| compound | symmetry | functional | result | observed |
|---|---|---|---|---|
| TiBr2 (titanium dibromide) | P-3m1, trigonal | vdW-DF2 | spin moment of Ti 1.52 μB | - |
| CsCl-type nickel titanium | - | optB86b-vdW | spin moment of Ti 0.00 μB; spin moment of Ni 0.00 μB | - |
| Na2Ti2Sb2O | I4/mmm | LAK | spin moment of Ti 0.57 μB | - |
| CdI2-type titanium dichloride | - | rVV10 | spin moment of Ti 1.21 μB | - |
| C14 TiCr2 | - | revTPSS | spin moment of Ti 0.00 μB; spin moment of Cr 0.00 μB | - |
| β-Ti3Au | Pm-3n | r2SCAN+D3 | spin moment of Ti 0.26 μB | - |
| Ti5Ge3 | P63/mcm, hexagonal | RPBE | spin moment of Ti 0.00 μB | - |
| perovskite YTiO3 | Pnma, orthorhombic | r2SCAN+D4 | spin moment of Ti 0.65 μB | ordered moment = 0.77 μB (powder, for Ti, low temperature, neutron diffraction) |
| half-Heusler TiCoSb | F-43m | PBE0 | spin moment of Ti 0.00 μB; spin moment of Co 0.00 μB | - |
| Ti5Si3 | P63/mcm | HSE06+D3 | spin moment of Ti 0.00 μB | - |
| half-Heusler TiNiSb | - | r2SCAN+D4 | spin moment of Ti 0.43 μB | - |
| rhombohedral titanium(III) fluoride | R-3c, rhombohedral | PBEsol | spin moment of Ti 0.70 μB | - |